Computed values

monoclinic Mg<sub>10</sub>GeBi (space group C2)
functional: vdW-DF-C09
computed band gap: 0.00 eV

orthorhombic ordered InP<sub>0.5</sub>As<sub>0.5</sub> (space group Pmn2<sub>1</sub>), +1% uniaxial strain along [100]
functional: DFT (LDA)
computed band gap: 0.00 eV

WHfTe<sub>4</sub>, free-standing 2D crystal, +1% biaxial strain in its plane
functional: HSEsol
computed band gap: 0.00 eV

TaNbO5 (space group P21/m), +0.8% biaxial strain in the (001) plane
functional: HSE06@PBE
computed band gap: 4.14 eV